First-principles data

Al₄PSbAs₂ in I4̄ was studied in PBE0, where its computed Eg equals 2.36 eV.
Bi₂FeAlO₆ in P4/mmm was studied in DFT (r2SCAN) (remark: doubtful), where its magnetic moment per atom equals 0.47 μB/atom.
Within DFT (LDA), an atomically thin sheet of CdO (lattice fixed to that of SnO) is found to have a computed Eg of 0.00 eV.
Within DFT-PBEsol, an atomically thin sheet of In₂GaSe₂S is found to have an electron affinity χ of 4.46 eV.